formula	system	theory	remark	activation energy from an intermediate [eV]	transition-state energy relative to the separated reactants [eV]	barrier for the back reaction out of an intermediate [eV]	overall barrier height, largest energy difference between any state and a later, higher one, counting desorption [eV]
hydroxylated α-cristobalite SiO<sub>2</sub>(101) with 4.9 single silanols per nm²	reaction O-Fe(C5H5)* + H2O → O-Fe(OH)* + CpH (co-reactant's ligand exchange; following O-H* + FeCp2 → O-Fe(C5H5)* + CpH; the grafted Fe is bonded to one O and one OH of the surface), 1.63 nm² cell	ωB97M-V//r2SCAN+rVV10	r2SCAN+rVV10 missed its lab check on barriers	0.84	-0.03	0.83	1.42